Calculations on near-interfacial V_O defect with one N atom added, a-HfO2 on a-SiO2 (d_int = 2.7 Å (in a-HfO2, from interface #1)) with TASK (remark: one site in one model; the glass itself may hold the carrier; includes a wider rearrangement of the stack; the same calculation in HSE06 missed its lab check) yield a transition level above valence band of amorphous HfO2 (+3/+1) of 0.68 eV.
Calculations on Al_Hf point defect close to the interface of amorphous HfO2 on amorphous Al2O3 (2.2 Å from interface 2 in a-HfO2, coordinated by 6 O) with HISS (remark: one site in one model; involves a charge at which the stack's own anions bond to each other; not converged with the cell's size; the same calculation in HSE06 missed its lab check) yield a transition level above valence band of amorphous HfO2 (+1/-1) of 2.03 eV.